Calculated properties

According to r²SCAN+rVV10, O-doped wurtzite Al$_{0.75}$Sc$_{0.25}$N with O on 12.5% of anion sites and charge-compensating vacancies on 4.17% of cation sites (stress-free, one quasi-random Al34Sc12N42O6 cell) (remark: this method missed its lab check) has a k_t² of 14.2 %.

According to PBE0-D3(BJ)//ωB97X-D3(BJ), the gas-phase dissociation 2-C5F8 → CF3CFCCCF3 + F (parent molecule: octafluoro-2-pentyne) (remark: not checked against measurements) has a bond dissociation energy at 0 K of 4.17 eV.